Computed values

Within r²SCAN+U+rVV10, arupite (Ni3(PO4)2·8H2O) is found to have a rms displacement at 298 K (Ni, a) of 0.081 Å, a rms displacement at 298 K (Ni, b) of 0.084 Å, a rms displacement at 298 K (Ni, c) of 0.077 Å, a rms displacement at 298 K (H, a) of 0.166 Å, a rms displacement at 298 K (H, b) of 0.161 Å and a rms displacement at 298 K (H, c) of 0.145 Å. monoclinic Bi2Sn4Se7 [No. 12] was studied in r²SCAN + spin-orbit coupling (remark: The undoped crystal's own electrons and holes change the coefficient by 10 μV/K or more up to 10²⁰ per cm³ at 300 K, up to 10²⁰ at 600 K and up to 10²¹ at 900 K, and the second set's often at heavier doping and lower temperature too. Those values, of which some even have their sign reversed, hang on the overlap, and on giving electrons and holes the same relaxation time. r2SCAN can close a real gap. HSE06 gives these bands no gap), where its undoped Seebeck coefficient (300 K) equals -56 μV/K, its undoped Seebeck coefficient (600 K) equals -49 μV/K and its undoped Seebeck coefficient (900 K) equals -42 μV/K. Within r²SCAN + spin-orbit coupling, electrons in Ca2NbN3 [C2/c] is found to have a Seebeck coefficient at 900 K (doping 1e+18 per cm³) of -638 μV/K, a Seebeck coefficient at 900 K (doping 1e+19 per cm³) of -440 μV/K, a Seebeck coefficient at 900 K (doping 1e+20 per cm³) of -248 μV/K and a Seebeck coefficient at 900 K (doping 1e+21 per cm³) of -93 μV/K. orthorhombic silicon(IV) selenide (at T = 600 K) was studied in r²SCAN+rVV10, where its cubic forces at classical thermal displacements percent of harmonic equals 22, its four phonon percent of heat carrying phonons scattering equals 30 and its tunnelling percent of conductivity equals 6.